crystal; symmetry; system; method; remark; result
Langmuir–Hinshelwood step cyclo[C(C(C)(CH3))CHCHC(CH)CHCH](a) + O(a) → cyclo[C(C(C)(CH3))CHCHC(C)CHCH](a) + OH(a) over Ru(10-11); -; -; harmonic transition-state theory on optB88-vdW//rev-vdW-DF2; the same calculation in rev-vdW-DF2 missed its lab check on barriers; "log₁₀(k_1/s⁻¹), forward step, per site with θ = 1 for each adsorbed reactant, T = 200 °C 0.6; log₁₀(k_1/s⁻¹), forward step, per site with θ = 1 for each adsorbed reactant, T = 300 °C 2.8; log₁₀(k_1/s⁻¹), forward step, per site with θ = 1 for each adsorbed reactant, T = 400 °C 4.3; log10(k_rev/s⁻¹) at 300 °C, per site at unit coverages 5.8"
Cl out-diffusion at Si-terminated NiSi2(111); -; 2.0 Cl nm⁻², initial state: lowest-energy site 2.58–5.16 Å deep, final state: lowest-energy site ≤ 2.58 Å deep; RPBE + harmonic transition-state theory on rescaled rev-vdW-DF2 geometries and vibrations; "not checked against measurements; a whole plane shifted sideways, so it may depend on the slab's size"; "log10 k (k in s⁻¹) at 200 °C 9.6; log10 k (k in s⁻¹) at 300 °C 10.2; log10 k (k in s⁻¹) at 400 °C 10.6"
Si2N2O; Cmc21; C on N's site, charge 0, spin 1/2, about C1 symmetry; r2SCAN on HSE06 geometries; -; "total spin population on the C atoms 0.79 electrons; total spin population on the N atoms 0.10 electrons; total spin population on the O atoms 0.07 electrons; total spin population on the Si atoms 0.04 electrons"
Ir(111) whose terrace holds 3.9 F atoms per nm²; -; etch step *IrF + *F → IrF2(g) (the Ir is an adatom, and takes F from the terrace), cell area 1.02 nm²; r2SCAN+rVV10; "not checked against measurements; a higher saddle may lie on the way; the open-shell product is less sure"; overall barrier including desorption (largest rise from any state to a later one) 4.40 eV